Simulation summary

LuVO3 (space group Imma) by DFT-PBE -> magnetic moment 0.40 μB/atom
ordered Ba0.5Sr0.5ZrO3 (space group Fm-3m), (001)-plane biaxial strain: -0.8% by rigid-ion Morse (force field) -> energy relative to the unstrained cell 2.613 meV/atom, mean in-plane stress, positive in tension -3.665 GPa